Calculated properties

[mTASK] KNa2 in P63/mmc: near-Fermi-level density of states (DOS, window half-width ≈ 0.4 eV) = 0.474 states/eV per atom
[HSE12] V7Cr in I4/mmm, Nb substituting for Cr, 1 in 4 (remark: doubtful: the cell isn't fully relaxed): near-Fermi-level density of states (DOS, window half-width ≈ 0.4 eV) = 0.929 states/eV per atom
[LDA] CuMnBr₆ in C2/m: near-Fermi-level density of states (DOS, window half-width ≈ 0.4 eV) = 0.778 states/eV per atom, spin polarisation in the vicinity of the Fermi level = 6.29 %, highest spin moment of any atom = 3.293 Bohr magnetons
[HSE06] Y4SiSb2 in I-42d: near-Fermi-level density of states (DOS, window half-width ≈ 0.4 eV) = 0.706 states/eV per atom
[r²SCAN] CuAlGe in F-43m, neutral Cu_Al, 24-atom supercell: near-Fermi-level density of states (DOS, window half-width ≈ 0.4 eV) = 0.267 states/eV per atom
[HSE06] MgSc₂Pd₃ in P4/mmm, neutral V_Pd (next to 6 Pd and 8 Sc), 24-atom supercell: near-Fermi-level density of states (DOS, window half-width ≈ 0.4 eV) = 0.472 states/eV per atom
[HSE06] Sr₂Ag₃AlSn₄ in P-4m2, neutral V_Ag (5-fold site), 30-atom supercell: near-Fermi-level density of states (DOS, window half-width ≈ 0.4 eV) = 0.264 states/eV per atom
[r2SCAN+SOC] Sc₄ZnPt₇ in Imm2, pair in the middle configuration: near-Fermi-level density of states (DOS, window half-width ≈ 0.4 eV) = 0.299 states/eV per atom
[vdW-DF2] TaWS₂Te₂ in P-6m2: near-Fermi-level density of states (DOS, window half-width ≈ 0.4 eV) = 0.673 states/eV per atom
[OFR2] Ti₃Nb₃Ge₄ in Amm2: near-Fermi-level density of states (DOS, window half-width ≈ 0.4 eV) = 0.450 states/eV per atom
[GGA-PBEsol] Li₅Tl₂ in R-3m: near-Fermi-level density of states (DOS, window half-width ≈ 0.4 eV) = 0.348 states/eV per atom
[r2SCAN+D3(BJ)-ATM] TiPd₁₂Sn₃ in P4/mmm, neutral Pd_Sn (site 2 of 2), 32-atom supercell: near-Fermi-level density of states (DOS, window half-width ≈ 0.4 eV) = 0.538 states/eV per atom